Task: estimate the harmonic transition-state theory on RPBE//rev-vdW-DF2 result for loss of one I atom from adsorbed SiI₃CH₃ to the surface, forming SiI₂CH₃* and I*, on Si-terminated MoSi₂(112) in the tetragonal phase (remark: the reactant is unbound in this method, so this means little).
Answer: log10 of the rate constant of the forward reaction in s⁻¹ at 200 °C 9.7, log10 of the rate constant of the forward reaction in s⁻¹ at 300 °C 10.4 and log10 of the rate constant of the forward reaction in s⁻¹ at 400 °C 10.8